Simulation summary

Within DFT-PBEsol, FeCo3Ag in Cmcm, no. 63 (lattice parameters set to FePd3Ag values) is found to have a net magnetic moment μ of 1.61 μ_B/atom.